DFT results

## methylated a-SiO2 representing SiOCH, with surface densities of 2.8 nm⁻² for Si-CH3 and 1.4 nm⁻² for OH, reaction O-H* + SiHCl3 → O-SiCl3* + H2, cell footprint 1.45 nm²
ωB97M-V//r2SCAN+rVV10 results
remark: not checked against measurements; one patch of a glass that a learned potential made; the slab may have a lower form
adsorbed-product state energy with respect to the isolated reactants: -1.39 eV
overall reaction energy, separated reactants to separated products: -1.30 eV
desorption energy of the gaseous by-product: 0.09 eV